ZrAuAl (space group P63mc); r2SCAN-L; average DOS within approximately ±0.2 eV of the Fermi level: 0.293 states/eV per atom
Cu3In (space group I4/mmm); PBEsol; atomic volume: 13.6 Å^3/atom
TaW4 (space group I4/mmm); PET-OMAD-S (machine-learned potential) (remark: without LO-TO splitting); highest-frequency Γ mode without LO–TO splitting: 201 cm^-1
Mg2ZnO3 (space group I4/mmm), at 4 GPa; SCAN+rVV10; calculated E_g (direct): 4.396 eV